First-principles data

Calculations on a bilayer of GaSe-type Ga2SSe (S-Ga-Ga-Se from the bottom) in AbbA AbbA stacking (sites lettered from the bottom, anions in capitals) with rev-vdW-DF2 (remark: not checked against measurements; sensitive to the choice of valence shells) yield a ΔE_stack w.r.t. AbbA BccB of 65.92 meV per unit cell and a vdW gap d_vdW (atomic plane to atomic plane) of 3.805 Å.
Calculations on a bilayer of GaSe-type GaInSe2 (Se-Ga-In-Se from the bottom) on GaSe-type GaInSe2 (Se-In-Ga-Se from the bottom) in AbbA AbbA stacking (sites lettered from the bottom, anions in capitals) with r2SCAN+rVV10 (remark: not checked against measurements) yield a ΔE_stack w.r.t. AbbA BccB of 78.93 meV per unit cell and a vdW gap d_vdW (atomic plane to atomic plane) of 3.972 Å.